Simulation summary

Ga₂Ru (Fddd); MN12-SX; calculated E_gap: 0.73 eV; vs experimental value: band gap 0.42 eV (thermal gap)